Computed values

crystal; space group; functional; remark; result
ErSBr; Pmmn; rVV10; doubtful: the gap is so narrow that the bands may be inverted; hole mass (harmonic mean over directions) 0.461 m_e
Ag2Sb2SeS5; Cm, no. 8; DFT-PBEsol; doubtful: the cell and its end members may not have kept one structure; energy of mixing from AgSbSe3 and AgSbS3 in the Cmcm structure 0.535 meV/atom
Mo3W3Pt2; R32, no. 155; AM05; doubtful; density of states within about 0.2 eV of the Fermi level 0.957 states/eV per atom
Li2BaSrP2; P-3m1, no. 164; WC; -; mean electron effective mass 0.48 m_e